Calculated properties

We ran PET-OMat-S (machine-learned potential) on AlGaNSb (No. 160) and found that its volume is 18 Å³ per atom.